DFT results

With DFT-r2SCAN, we obtain for one H atom captured by the Si monovacancy in NiSi2 (Fm-3m, no. 225) (H coordinated by 1 Ni and 1 Si) a shortest H-Ni distance of 1.57 Å, a shortest H-Si distance of 1.69 Å and a distance of H from the nearest ideal Si site (a vacated one) of 1.10 Å.